First-principles data

Calculations on NiHfS$_2$ (No. 186) (temperature: 600) with scattering in proportion to the density of states in r2SCAN with spin-orbit coupling yield a Seebeck coefficient S at 600 K and zero doping for a scattering rate proportional to the density of states of 173 uV/K.
With scattering in proportion to the density of states in r2SCAN with spin-orbit coupling, we obtain for kesterite Cu$_2$ZnSnSe$_4$ (No. 82) a Seebeck coefficient S at 600 K and zero doping for a scattering rate proportional to the density of states of -26 uV/K, a thermoelectric power for 10²⁰ electrons/cm³ at 600 K assuming a relaxation time inversely proportional to the density of states of 55 uV/K and a S (p = 10²⁰ cm⁻³, T = 600 K, τ⁻¹ ∝ DOS) of -163 uV/K.
Calculations on Pm$_2$GeBr$_2$ (No. 166) with scattering in proportion to the density of states in r2SCAN with spin-orbit coupling yield a Seebeck coefficient S at 600 K and zero doping for a scattering rate proportional to the density of states of -216 uV/K, a thermoelectric power for 10²⁰ electrons/cm³ at 600 K assuming a relaxation time inversely proportional to the density of states of -218 uV/K and a S (p = 10²⁰ cm⁻³, T = 600 K, τ⁻¹ ∝ DOS) of 120 uV/K.
Calculations on SrSn$_2$As$_2$ (No. 166) (temperature: 600) with scattering in proportion to the density of states in r2SCAN with spin-orbit coupling yield a Seebeck coefficient S at 600 K and zero doping for a scattering rate proportional to the density of states of 68 uV/K.